crystal & space group & system & experiment & method & remark & electron affinity (EA) [eV] \\
\hline
ordered In0.75Al0.25P(11-20) surface & No. 156 & 6.1-Å-thick slab & - & PBEsol+D3 & - & 4.2 \\
In5P2AsSb2 & R3m & (11-20) surface, 4.4 Å film & - & DFT-PBEsol & - & 3.7 \\
SbGaSe2S & - & nanosheet & - & DFT-PBE & - & 4.9 \\
wurtzite AlAs & P63mc & (11-20) surface, 10.0 Å film & AlAs (F-43m): electron affinity = 3.5 eV (300 K) & DFT-PBEsol & - & 4.0 \\
GeSb2Se4 & No. 160 & nanosheet, 1L & - & rev-vdW-DF2 & doubtful & 5.0 \\
BiSbSTe2 & - & sheet & - & DFT-r2SCAN & doubtful & 3.9 \\
Mo3WTe8 & - & sheet & - & DFT-HSE06 & - & 3.5 \\
WSSe & Cm & sheet, 2 layers & - & DFT (LDA) & - & 3.6 \\